r2SCAN predicts that Sc4Ge2O4Te in I4/mmm has a formation enthalpy of -2.60 eV atom⁻¹. r2SCAN+U gives VCrO4 in C2/m a formation enthalpy of -2.33 eV atom⁻¹. r2SCAN predicts that In3Ir3Ge4 in Im-3m has a formation enthalpy of -0.33 eV atom⁻¹. r2SCAN gives Zn7O6S in C2 a formation enthalpy of -1.50 eV atom⁻¹.